First-principles data

titanium zinc nitride Ti<sub>3</sub>ZnN (space group Cmcm, #63) by DFT-PBEsol -> N(E) within ~0.4 eV of E<sub>F</sub> 0.712 states/eV per atom
zirconium tantalum tungsten carbide Zr<sub>2</sub>Ta<sub>2</sub>WC<sub>5</sub> (space group C2/m, #12), neutral hydrogen interstitial defect, 30-atom cell, μ<sub>i</sub> = μ<sub>i</sub>(pure element) by MACE-MPA-0 (machine-learned potential) -> energy of formation 1.11 eV
(100)-oriented Ca<sub>2</sub>MgPAs surface (space group Cmc2<sub>1</sub>, #36), 8.4-Å-thick slab by PET-MAD-S 1.6+D3(BJ) (machine-learned potential) -> specific surface energy 1.28 J m-2
hexagonal lutetium trihydride, calcium at the lutetium position, 1 in every 6 substituted by DFT-PBEsol -> ΔE<sub>sub</sub> 1.72 eV
barium copper vanadium sulfide Ba<sub>2</sub>Cu<sub>3</sub>VS<sub>6</sub> (space group C2/c, #15), antimony at the sulfur position (4-fold site), 1 in every 12 substituted by DFT-r2SCAN -> calculated largest energy gap near the Fermi level 0.495 eV, calculated electronic gap between occupied and empty levels 0.000 eV
GaAl4As2Sb3 (space group I-4m2) by DFT-r2SCAN -> V/N 26.7 A^3/atom
MgScAu<sub>2</sub> intermetallic (space group P6<sub>3</sub>/mmc, #194), (11-20) slab, 11.3-Å-thick slab by HSEsol -> calculated electronic band gap 0.00 eV
platinum palladium selenide Pt<sub>5</sub>PdSe<sub>12</sub> (space group C2/m, #12), neutral platinum interstitial, calculated in a cell of 36 atoms by rVV10 -> N(E) within ~0.4 eV of E<sub>F</sub> 0.391 states/eV per atom